Computed values

1. Cd4TeSe2S (space group Pm): MS-B86bl (remark: doubtful: it includes the strain energy of another functional's geometry) mixing energy relative to Cd2SeS and Cd2TeSe in the P3m1 structure 3.899 meV/atom